Calculated properties

According to r2SCAN, Au substituting for Co in TaMoCo4 (F-43m) (1 in 16) has a density of states within about 0.4 eV of the Fermi level of 1.424 states/eV per atom.
At the LDA level, a neutral Al vacancy defect (Vac_Al) (site 4 of 8) in orthorhombic Ti3MoAl8 (Imm2) (24-atom host supercell) shows a density of states within about 0.4 eV of the Fermi level of 0.589 states/eV per atom.